Computed values

Q: What does HSE06+D3(BJ) give for a neutral missing Ca atom in rhombohedral Ca2LaN2 [R-3m] (35-site supercell)?
A: The density of states N(E) averaged over approximately E_F ± 0.4 eV is 0.136 states/eV per atom.

Task: estimate the OFR2 result for a neutral In vacancy (site 1 of 2) in Ni6In2SnSb [Pmm2] (30-atom cell).
Answer: density of states N(E) averaged over approximately E_F ± 0.4 eV 0.719 states/eV per atom

Q: What does MS0 give for hexagonal NbNi2Al [P63/mmc]?
A: The density of states N(E) averaged over approximately E_F ± 0.4 eV is 0.542 states/eV per atom.

Task: estimate the MS-PBEl result for In replacing Ga in monoclinic Mg2Ga2Al3 [C2/m] (on 1 of 8 sublattice sites).
Answer: density of states N(E) averaged over approximately E_F ± 0.4 eV 0.310 states/eV per atom